At the r²SCAN level, Ca3Ag4Zn2 (space group C2/m, #12) shows a bulk modulus B0 of 51 GPa. At the r²SCAN+rVV10 level, Y4Sb2AsTe (space group P2/m, #10) shows a bulk modulus B0 of 71 GPa.